Calculated properties

crystal & system & functional & remark & result \\
\hline
layered hexagonal (held flat) GaN with Be on 4.17% of the cation sites and O on 4.17% of the anion sites & stress-free, one quasi-random Ga46Be2N46O2 cell & r²SCAN+rVV10 & not checked against measurements & cell parameter a 3.278 angstrom; unit-cell parameter c 4.739 angstrom \\
bare amorphous InGaZnO4 & O atom (bonded to H and O; donating an H bond to O) of intact adsorbed H2O2, coverage 0.86 per nm² & r²SCAN on r²SCAN+rVV10 geometries & one small patch, and a learned potential made the glass; at best metastable, as a reacted form is lower; less sure, as electrons probably drifted into a level that the hole pulls down & O Bader charge (core-hole state, incl. hole charge) -0.41 e; adsorbate Bader electron gain in the core-hole state (overstates charge transfer) 0.34 \\
gaseous MnCp & name: (cyclopentadienyl)manganese & B2GP-PLYP-D3(BJ)//ωB97X-D3(BJ) & this method's mean absolute error is over its lab check's limit & adiabatic ionization potential 6.74 eV \\
amorphous In-Ga-Zn oxide (In:Ga:Zn = 3:1:2) & O atom (bonded to 2 In, 1 Ga and 1 Zn at 1.81 to 2.48 Å), defect-free, quenched sample 2 & HSE06 on r²SCAN geometries & such values missed their lab check; a learned potential made the glass & ¹⁷O QCC (C_Q) -3.17 MHz \\
1L MoSSe (S-Mo-Se, S side down) on 1L MoSe$_2$ in the AbA BcB configuration & stacking written from the bottom layer up, anion sites capitalized, lattice mismatch fully accommodated by strain & rev-vdW-DF2 with spin-orbit coupling & not checked against measurements & computed bandgap energy 0.8 eV \\
OsF$_5$ + F⁺ + 2e⁻ channel in the electron ionization of gas-phase OsF$_6$ & - & PBE0-D3(BJ)//ωB97X-D3(BJ) & not checked against measurements & thermodynamic threshold (T = 0 K) 20.82 eV \\
Si0.5Ge0.5(100)-(2×1), with one H on each dimer atom, then modified (H replaced by F: 3.3 per nm²) & recoil ejection of F from the surface, 6.813 eV primary knock-on atom F in the topmost position, 1 F–Si bond to the slab, directed along the normal toward vacuum, 1.22 nm² cell, 0 K, one simulation & r²SCAN molecular dynamics & - & height gained by the fluorine atom after 6.77 fs 0.53 angstrom; height gained by the fluorine atom after 14.89 fs 1.06 angstrom; height gained by the fluorine atom after 23.89 fs 1.53 angstrom; height gained by the fluorine atom after 35.89 fs 2.03 angstrom; height gained by the fluorine atom after 50.89 fs 2.54 angstrom; height gained by the fluorine atom after 67.39 fs 3.03 angstrom \\
CH$_3$-terminated amorphous SiO$_2$ (4.1 Si-CH$_3$ nm⁻²) & C atom (in a molecule with no bond to the surface; bonded to 3 H and C; one of 4 alike) of intact adsorbed Si(OEt)4, surface coverage 0.69 nm⁻² & r²SCAN+rVV10 & one small patch, and a learned potential made the glass & C–H bond length 1.09 angstrom; r(C-C) 1.51 angstrom; perpendicular height above the outermost heavy atom of the adsorbate-free substrate -0.9 angstrom \\
the gas-phase reaction FeCpEt(CO)2 → FeCpEt(CO) + CO & - & ωB97M-V//PBE0-D3(BJ) & this method missed its lab check; a ground state's spin is unsure & ΔH$_{diss}$(298 K) of the bond 111.0 kJ mol⁻¹; free energy change ΔG for the reaction at 298 K, 1 bar 67 kJ mol⁻¹; free energy change ΔG for the reaction at 500 K, 1 bar 36 kJ mol⁻¹; free energy change ΔG for the reaction at 700 K, 1 bar 5 kJ mol⁻¹ \\
BBB* dissociation to B2* + B* at the (211) surface of rhodium & - & harmonic transition-state theory on optB88-vdW//rev-vdW-DF2 & the same calculation in rev-vdW-DF2 missed its lab check on barriers; the saddle has no imaginary mode on a rigid slab & lg(k$_{rev}$/s⁻¹) at 300 °C, site-normalised, unit coverages 8.2 \\
perovskite CaTiO3 with 2 La for Ca and 2 Sc for Ti in 8 formula units & one quasi-random cell, stress-free, space group P1, pseudocubic axes a ≤ b ≤ c & GGA-PBEsol & not checked against measurements; the perovskite cell's tilts and polarity may come from its cation order & average cation–anion–cation bond angle between linked octahedra 152.4 deg; maximum lattice angle deviation from 90° 0.9 deg \\
indium arsenide & H$_{\mathrm{As}}$ defect, charge state +2, off-site H (interstitial–vacancy-like), free-carrier scattering neglected, defect concentration 1×10²⁰ cm⁻³ & r²SCAN + T-matrix and Boltzmann transport & this method missed its lab check on dopants that give free carriers; the defect's scattering is probably a little low; the host's gap nearly or wholly closes in this functional & lattice thermal conductivity at room temperature with defect scattering from force-constant changes only 8.05 W m⁻¹ K⁻¹ \\